Simulation summary

When TlBr (Pm-3m) is measured, the cohesive energy is 2.4 eV per atom, the density is 7.54 g/cm³ (single crystal, 240 K) and the formation enthalpy is -173.2 kJ/mol, or -0.8975 eV/atom (298.15 K). Calculations on orthorhombic thallium bromide with r2SCAN+rVV10 yield a ΔE_hull of 9 meV/atom, a cohesive energy Ec of 2.86 eV/atom, a density ρ of 7.22 g/cm3 and a formation energy with SOC of -0.862 eV/atom.